Computed values

DFT-r2SCAN gives Lu$_4$Na$_2$Si$_9$ON$_{16}$ (space group #8) an E$_f$ of -1.53 eV/atom. DFT-r2SCAN gives MoBAs (space group Cmmm) an E$_f$ of -0.19 eV/atom. DFT-r2SCAN predicts that W$_{14}$Ta$_{12}$CsSb$_4$ (space group #123) has an E$_f$ of -0.13 eV/atom. DFT-r2SCAN predicts that TiBeN$_2$ (space group #33) has an E$_f$ of -1.41 eV/atom.